Calculated properties

Q: What does r2SCAN + transition-state theory give for interstitial H in a non-crystalline In-Sn-Zn mixed oxide (In:Sn:Zn = 3:1:2 by moles of metal) (145-atom sample no. 4) (remark: a learned potential made the glass; the activation energy is too high, to judge by measurements)?
A: The log10 of the defect's diffusivity in cm²/s (charge +1, at 100 °C) is -16.5, the log10 of the defect's diffusivity in cm²/s (charge +1, at 200 °C) is -13.5, the log10 of the defect's diffusivity in cm²/s (charge +1, at 300 °C) is -11.5 and the log10 of the defect's diffusivity in cm²/s (charge +1, at 400 °C) is -10.1.

Q: What does HSE06 + transition-state theory with r2SCAN prefactors give for O-vacancy defect in a-In-Ga-Zn-O of metal composition In:Ga:Zn = 5:1:3 (atomic) (168-atom sample no. 2) (remark: a learned potential made the glass; not checked against measurements; the highest saddle's energy is only estimated; corrected for the glass's own relaxation)?
A: The log10 of the defect's diffusivity in cm²/s (charge +2, at 100 °C) is -18.0, the log10 of the defect's diffusivity in cm²/s (charge +2, at 200 °C) is -14.7, the log10 of the defect's diffusivity in cm²/s (charge +2, at 300 °C) is -12.6 and the log10 of the defect's diffusivity in cm²/s (charge +2, at 400 °C) is -11.1.

Q: What does HISS + transition-state theory with r2SCAN prefactors give for H_i in low-density a-InGaZnO₄ (ρ = 5.24 g/cm³) (mean over samples) (remark: a learned potential made the glass; the activation energy is too high, to judge by measurements)?
A: The log10 of the defect's diffusivity in cm²/s (at 100 °C, Fermi level at the conduction band minimum, with trapping at charge -1) is -21.7, the log10 of the defect's diffusivity in cm²/s (at 200 °C, Fermi level at the conduction band minimum, with trapping at charge -1) is -17.4, the log10 of the defect's diffusivity in cm²/s (at 300 °C, Fermi level at the conduction band minimum, with trapping at charge -1) is -14.7 and the log10 of the defect's diffusivity in cm²/s (at 400 °C, Fermi level at the conduction band minimum, with trapping at charge -1) is -12.7.

Q: What does HSE06 + transition-state theory with r2SCAN prefactors give for interstitial H in non-crystalline In-Zn oxide of metal ratio In:Zn = 1:5 (150-atom sample no. 3) (remark: a learned potential made the glass; the activation energy is too high, to judge by measurements)?
A: The log10 of the defect's diffusivity in cm²/s (charge +1, at 100 °C) is -16.7, the log10 of the defect's diffusivity in cm²/s (charge +1, at 200 °C) is -13.4, the log10 of the defect's diffusivity in cm²/s (charge +1, at 300 °C) is -11.3 and the log10 of the defect's diffusivity in cm²/s (charge +1, at 400 °C) is -9.8.

Q: What does r2SCAN + transition-state theory give for an O vacancy in amorphous In-Ga-Zn oxide (In:Ga:Zn = 2:1:3) (mean over samples) (remark: a learned potential made the glass; not checked against measurements)?
A: The log10 of the defect's diffusivity in cm²/s (charge +2, at 100 °C) is -19.2, the log10 of the defect's diffusivity in cm²/s (charge +2, at 200 °C) is -15.4, the log10 of the defect's diffusivity in cm²/s (charge +2, at 300 °C) is -12.9 and the log10 of the defect's diffusivity in cm²/s (charge +2, at 400 °C) is -11.2.

Q: What does DD-PBE0 + transition-state theory with r2SCAN prefactors give for interstitial H in a non-crystalline In-Ga-Zn mixed oxide (In:Ga:Zn = 1:4:1 by moles of metal) (174-atom sample no. 3) (remark: a learned potential made the glass; the activation energy is too high, to judge by measurements)?
A: The log10 of the defect's diffusivity in cm²/s (charge +1, at 100 °C) is -19.4, the log10 of the defect's diffusivity in cm²/s (charge +1, at 200 °C) is -15.7, the log10 of the defect's diffusivity in cm²/s (charge +1, at 300 °C) is -13.3 and the log10 of the defect's diffusivity in cm²/s (charge +1, at 400 °C) is -11.6.

Q: What does r2SCAN + transition-state theory give for interstitial H in non-crystalline Ga-Zn oxide of metal ratio Ga:Zn = 1:1 (162-atom sample no. 5) (remark: a learned potential made the glass; the activation energy is too high, to judge by measurements)?
A: The log10 of the defect's diffusivity in cm²/s (charge +1, at 100 °C) is -15.0, the log10 of the defect's diffusivity in cm²/s (charge +1, at 200 °C) is -12.3, the log10 of the defect's diffusivity in cm²/s (charge +1, at 300 °C) is -10.5 and the log10 of the defect's diffusivity in cm²/s (charge +1, at 400 °C) is -9.3.

Task: estimate the HSE06 + transition-state theory with r2SCAN prefactors result for interstitial H in a non-crystalline In-Ga-Zn mixed oxide (In:Ga:Zn = 5:1:6 by moles of metal) (162-atom sample no. 5) (remark: a learned potential made the glass; the activation energy is too high, to judge by measurements).
Answer: log10 of the defect's diffusivity in cm²/s (charge +1, at 100 °C) -15.7, log10 of the defect's diffusivity in cm²/s (charge +1, at 200 °C) -12.7, log10 of the defect's diffusivity in cm²/s (charge +1, at 300 °C) -10.7 and log10 of the defect's diffusivity in cm²/s (charge +1, at 400 °C) -9.4

Q: What does DD-PBE0 + transition-state theory with r2SCAN prefactors give for O-vacancy defect in a-In-Ga-Zn-O of metal composition In:Ga:Zn = 1:2:1 (atomic) (171-atom sample no. 2) (remark: a learned potential made the glass; not checked against measurements; corrected for the glass's own relaxation)?
A: The log10 of the defect's diffusivity in cm²/s (charge +2, at 100 °C) is -18.7, the log10 of the defect's diffusivity in cm²/s (charge +2, at 200 °C) is -15.4, the log10 of the defect's diffusivity in cm²/s (charge +2, at 300 °C) is -13.2 and the log10 of the defect's diffusivity in cm²/s (charge +2, at 400 °C) is -11.8.

Q: What does HSE06 + transition-state theory with r2SCAN prefactors give for interstitial H in amorphous In-Ga oxide (In:Ga = 1:5) (180-atom sample no. 3) (remark: a learned potential made the glass; the activation energy is too high, to judge by measurements)?
A: The log10 of the defect's diffusivity in cm²/s (charge +1, at 100 °C) is -22.5, the log10 of the defect's diffusivity in cm²/s (charge +1, at 200 °C) is -17.9, the log10 of the defect's diffusivity in cm²/s (charge +1, at 300 °C) is -14.8 and the log10 of the defect's diffusivity in cm²/s (charge +1, at 400 °C) is -12.7.

Q: What does HSE06 (relaxed in HSE06) + transition-state theory with r2SCAN prefactors give for an O vacancy in amorphous Ga-Zn oxide (Ga:Zn = 5:1) (174-atom sample no. 4) (remark: a learned potential made the glass; not checked against measurements)?
A: The log10 of the defect's diffusivity in cm²/s (charge +2, at 100 °C) is -20.7, the log10 of the defect's diffusivity in cm²/s (charge +2, at 200 °C) is -16.7, the log10 of the defect's diffusivity in cm²/s (charge +2, at 300 °C) is -14.0 and the log10 of the defect's diffusivity in cm²/s (charge +2, at 400 °C) is -12.1.

Task: estimate the DD-PBE0 + transition-state theory with r2SCAN prefactors result for interstitial H in non-crystalline In-Ga oxide of metal ratio In:Ga = 3:1 (180-atom sample no. 8) (remark: a learned potential made the glass; the activation energy is too high, to judge by measurements).
Answer: log10 of the defect's diffusivity in cm²/s (charge +1, at 100 °C) -21.8, log10 of the defect's diffusivity in cm²/s (charge +1, at 200 °C) -17.5, log10 of the defect's diffusivity in cm²/s (charge +1, at 300 °C) -14.7 and log10 of the defect's diffusivity in cm²/s (charge +1, at 400 °C) -12.8

Q: What does HSE06 (relaxed in HSE06) + transition-state theory with r2SCAN prefactors give for interstitial H in non-crystalline In-Ga oxide of metal ratio In:Ga = 2:1 (180-atom sample no. 5) (remark: a learned potential made the glass; the activation energy is too high, to judge by measurements)?
A: The log10 of the defect's diffusivity in cm²/s (charge +1, at 100 °C) is -17.7, the log10 of the defect's diffusivity in cm²/s (charge +1, at 200 °C) is -14.3, the log10 of the defect's diffusivity in cm²/s (charge +1, at 300 °C) is -12.0 and the log10 of the defect's diffusivity in cm²/s (charge +1, at 400 °C) is -10.5.

Task: estimate the HSE06 (relaxed in HSE06) + transition-state theory with r2SCAN prefactors result for interstitial H in a non-crystalline In-Ga-Zn mixed oxide (In:Ga:Zn = 4:2:3 by moles of metal) (168-atom sample no. 4) (remark: a learned potential made the glass; the activation energy is too high, to judge by measurements).
Answer: log10 of the defect's diffusivity in cm²/s (charge +1, at 100 °C) -22.5, log10 of the defect's diffusivity in cm²/s (charge +1, at 200 °C) -17.9, log10 of the defect's diffusivity in cm²/s (charge +1, at 300 °C) -14.8 and log10 of the defect's diffusivity in cm²/s (charge +1, at 400 °C) -12.7

Q: What does r2SCAN + transition-state theory give for interstitial H in amorphous In-Ga-Zn oxide (In:Ga:Zn = 3:1:2) (168-atom sample no. 3) (remark: a learned potential made the glass; the activation energy is too high, to judge by measurements; corrected for the glass's own relaxation)?
A: The log10 of the defect's diffusivity in cm²/s (charge +1, at 100 °C) is -18.8, the log10 of the defect's diffusivity in cm²/s (charge +1, at 200 °C) is -15.4, the log10 of the defect's diffusivity in cm²/s (charge +1, at 300 °C) is -13.1 and the log10 of the defect's diffusivity in cm²/s (charge +1, at 400 °C) is -11.6.

Q: What does HISS + transition-state theory with r2SCAN prefactors give for interstitial H in a non-crystalline In-Ga-Zn mixed oxide (In:Ga:Zn = 4:1:1 by moles of metal) (174-atom sample no. 6) (remark: a learned potential made the glass; the activation energy is too high, to judge by measurements; the highest saddle's energy is only estimated)?
A: The log10 of the defect's diffusivity in cm²/s (charge +1, at 100 °C) is -26.5, the log10 of the defect's diffusivity in cm²/s (charge +1, at 200 °C) is -20.9, the log10 of the defect's diffusivity in cm²/s (charge +1, at 300 °C) is -17.2 and the log10 of the defect's diffusivity in cm²/s (charge +1, at 400 °C) is -14.6.

Task: estimate the DD-PBE0 + transition-state theory with r2SCAN prefactors result for an O vacancy in amorphous In-Ga-Zn oxide (In:Ga:Zn = 3:2:1) (174-atom sample no. 2) (remark: a learned potential made the glass; not checked against measurements; the highest saddle's energy is only estimated; corrected for the glass's own relaxation).
Answer: log10 of the defect's diffusivity in cm²/s (at 100 °C, Fermi level at the conduction band minimum, with trapping at charge 0) -30.3, log10 of the defect's diffusivity in cm²/s (at 200 °C, Fermi level at the conduction band minimum, with trapping at charge 0) -23.8, log10 of the defect's diffusivity in cm²/s (at 300 °C, Fermi level at the conduction band minimum, with trapping at charge 0) -19.6 and log10 of the defect's diffusivity in cm²/s (at 400 °C, Fermi level at the conduction band minimum, with trapping at charge 0) -16.6

Task: estimate the HISS + transition-state theory with r2SCAN prefactors result for interstitial H in amorphous In-Ga oxide (In:Ga = 1:2) (180-atom sample no. 2) (remark: a learned potential made the glass; the activation energy is too high, to judge by measurements).
Answer: log10 of the defect's diffusivity in cm²/s (charge +1, at 100 °C) -20.1, log10 of the defect's diffusivity in cm²/s (charge +1, at 200 °C) -16.0, log10 of the defect's diffusivity in cm²/s (charge +1, at 300 °C) -13.3 and log10 of the defect's diffusivity in cm²/s (charge +1, at 400 °C) -11.4

Q: What does HSE06 + transition-state theory with r2SCAN prefactors give for H interstitial defect in amorphous Ga₂O₃ (mean over samples) (remark: a learned potential made the glass; the activation energy is too high, to judge by measurements)?
A: The log10 of the defect's diffusivity in cm²/s (charge +1, at 100 °C) is -19.1, the log10 of the defect's diffusivity in cm²/s (charge +1, at 200 °C) is -15.4, the log10 of the defect's diffusivity in cm²/s (charge +1, at 300 °C) is -13.0 and the log10 of the defect's diffusivity in cm²/s (charge +1, at 400 °C) is -11.3.

Q: What does HSE06 + transition-state theory with r2SCAN prefactors give for interstitial H in amorphous Ga-Zn oxide (Ga:Zn = 2:1) (168-atom sample no. 4) (remark: a learned potential made the glass; the activation energy is too high, to judge by measurements)?
A: The log10 of the defect's diffusivity in cm²/s (charge +1, at 100 °C) is -19.6, the log10 of the defect's diffusivity in cm²/s (charge +1, at 200 °C) is -15.4, the log10 of the defect's diffusivity in cm²/s (charge +1, at 300 °C) is -12.8 and the log10 of the defect's diffusivity in cm²/s (charge +1, at 400 °C) is -11.0.

Q: What does r2SCAN + transition-state theory give for interstitial H in non-crystalline Ga-Zn oxide of metal ratio Ga:Zn = 1:2 (156-atom sample no. 2) (remark: a learned potential made the glass; the activation energy is too high, to judge by measurements)?
A: The log10 of the defect's diffusivity in cm²/s (charge +1, at 100 °C) is -21.4, the log10 of the defect's diffusivity in cm²/s (charge +1, at 200 °C) is -17.4, the log10 of the defect's diffusivity in cm²/s (charge +1, at 300 °C) is -14.7 and the log10 of the defect's diffusivity in cm²/s (charge +1, at 400 °C) is -12.9.

Task: estimate the HSE06 + transition-state theory with r2SCAN prefactors result for interstitial H in a non-crystalline In-Ga-Zn mixed oxide (In:Ga:Zn = 1:1:4 by moles of metal) (156-atom sample no. 4) (remark: a learned potential made the glass; the activation energy is too high, to judge by measurements).
Answer: log10 of the defect's diffusivity in cm²/s (charge +1, at 100 °C) -15.2, log10 of the defect's diffusivity in cm²/s (charge +1, at 200 °C) -12.3, log10 of the defect's diffusivity in cm²/s (charge +1, at 300 °C) -10.4 and log10 of the defect's diffusivity in cm²/s (charge +1, at 400 °C) -9.1

Task: estimate the DD-PBE0 + transition-state theory with r2SCAN prefactors result for an O vacancy in amorphous In-Ga-Zn oxide (In:Ga:Zn = 1:3:2) (168-atom sample no. 1) (remark: a learned potential made the glass; not checked against measurements; corrected for the glass's own relaxation).
Answer: log10 of the defect's diffusivity in cm²/s (at 100 °C, Fermi level at the conduction band minimum, with trapping at charge 0) -32.3, log10 of the defect's diffusivity in cm²/s (at 200 °C, Fermi level at the conduction band minimum, with trapping at charge 0) -25.7, log10 of the defect's diffusivity in cm²/s (at 300 °C, Fermi level at the conduction band minimum, with trapping at charge 0) -21.4 and log10 of the defect's diffusivity in cm²/s (at 400 °C, Fermi level at the conduction band minimum, with trapping at charge 0) -18.3

Task: estimate the HISS + transition-state theory with r2SCAN prefactors result for O vacancy in amorphous In–Zn–O with a cation ratio In:Zn of 2:1 (mean over samples) (remark: a learned potential made the glass; not checked against measurements).
Answer: log10 of the defect's diffusivity in cm²/s (charge +2, at 100 °C) -17.8, log10 of the defect's diffusivity in cm²/s (charge +2, at 200 °C) -14.2, log10 of the defect's diffusivity in cm²/s (charge +2, at 300 °C) -11.9 and log10 of the defect's diffusivity in cm²/s (charge +2, at 400 °C) -10.2

Task: estimate the HISS + transition-state theory with r2SCAN prefactors result for O-vacancy defect in a-In-Ga-Zn-O of metal composition In:Ga:Zn = 1:3:6 (atomic) (154-atom sample no. 2) (remark: a learned potential made the glass; not checked against measurements; corrected for the glass's own relaxation).
Answer: log10 of the defect's diffusivity in cm²/s (at 100 °C, Fermi level at the conduction band minimum, with trapping at charge 0) -29.9, log10 of the defect's diffusivity in cm²/s (at 200 °C, Fermi level at the conduction band minimum, with trapping at charge 0) -23.5, log10 of the defect's diffusivity in cm²/s (at 300 °C, Fermi level at the conduction band minimum, with trapping at charge 0) -19.3 and log10 of the defect's diffusivity in cm²/s (at 400 °C, Fermi level at the conduction band minimum, with trapping at charge 0) -16.5

Q: What does DD-PBE0 + transition-state theory with r2SCAN prefactors give for an O vacancy in amorphous In-Ga oxide (In:Ga = 1:1) (180-atom sample no. 2) (remark: a learned potential made the glass; not checked against measurements; corrected for the glass's own relaxation)?
A: The log10 of the defect's diffusivity in cm²/s (at 100 °C, Fermi level at the conduction band minimum, with trapping at charge 0) is -22.9, the log10 of the defect's diffusivity in cm²/s (at 200 °C, Fermi level at the conduction band minimum, with trapping at charge 0) is -18.2, the log10 of the defect's diffusivity in cm²/s (at 300 °C, Fermi level at the conduction band minimum, with trapping at charge 0) is -15.2 and the log10 of the defect's diffusivity in cm²/s (at 400 °C, Fermi level at the conduction band minimum, with trapping at charge 0) is -13.0.

Task: estimate the DD-PBE0 + transition-state theory with r2SCAN prefactors result for interstitial H in non-crystalline In-Sn oxide of metal ratio In:Sn = 9:1 (153-atom sample no. 5) (remark: a learned potential made the glass; the activation energy is too high, to judge by measurements).
Answer: log10 of the defect's diffusivity in cm²/s (charge +1, at 100 °C) -16.7, log10 of the defect's diffusivity in cm²/s (charge +1, at 200 °C) -13.6, log10 of the defect's diffusivity in cm²/s (charge +1, at 300 °C) -11.7 and log10 of the defect's diffusivity in cm²/s (charge +1, at 400 °C) -10.4

Task: estimate the HSE06 (relaxed in HSE06) + transition-state theory with r2SCAN prefactors result for O-vacancy defect in a-In-Ga-Zn-O of metal composition In:Ga:Zn = 1:1:2 (atomic) (162-atom sample no. 8) (remark: a learned potential made the glass; not checked against measurements; corrected for the glass's own relaxation).
Answer: log10 of the defect's diffusivity in cm²/s (at 100 °C, Fermi level at the conduction band minimum, with trapping at charge 0) -15.7, log10 of the defect's diffusivity in cm²/s (at 200 °C, Fermi level at the conduction band minimum, with trapping at charge 0) -12.8, log10 of the defect's diffusivity in cm²/s (at 300 °C, Fermi level at the conduction band minimum, with trapping at charge 0) -11.0 and log10 of the defect's diffusivity in cm²/s (at 400 °C, Fermi level at the conduction band minimum, with trapping at charge 0) -9.7

Task: estimate the r2SCAN + transition-state theory result for interstitial H in a non-crystalline In-Ga-Zn mixed oxide (In:Ga:Zn = 2:3:1 by moles of metal) (174-atom sample no. 5) (remark: a learned potential made the glass; the activation energy is too high, to judge by measurements).
Answer: log10 of the defect's diffusivity in cm²/s (charge +1, at 100 °C) -22.5, log10 of the defect's diffusivity in cm²/s (charge +1, at 200 °C) -17.9, log10 of the defect's diffusivity in cm²/s (charge +1, at 300 °C) -14.9 and log10 of the defect's diffusivity in cm²/s (charge +1, at 400 °C) -12.9

Task: estimate the HSE06 (relaxed in HSE06) + transition-state theory with r2SCAN prefactors result for O-vacancy defect in a-In-Ga-Zn-O of metal composition In:Ga:Zn = 3:1:1 (atomic) (168-atom sample no. 4) (remark: a learned potential made the glass; not checked against measurements).
Answer: log10 of the defect's diffusivity in cm²/s (charge +2, at 100 °C) -17.8, log10 of the defect's diffusivity in cm²/s (charge +2, at 200 °C) -14.3, log10 of the defect's diffusivity in cm²/s (charge +2, at 300 °C) -12.1 and log10 of the defect's diffusivity in cm²/s (charge +2, at 400 °C) -10.5

Q: What does HSE06 (relaxed in HSE06) + transition-state theory with r2SCAN prefactors give for O vacancy in amorphous In–Zn–O with a cation ratio In:Zn of 1:1 (162-atom sample no. 7) (remark: a learned potential made the glass; not checked against measurements; corrected for the glass's own relaxation)?
A: The log10 of the defect's diffusivity in cm²/s (charge +2, at 100 °C) is -19.7, the log10 of the defect's diffusivity in cm²/s (charge +2, at 200 °C) is -15.8, the log10 of the defect's diffusivity in cm²/s (charge +2, at 300 °C) is -13.3 and the log10 of the defect's diffusivity in cm²/s (charge +2, at 400 °C) is -11.6.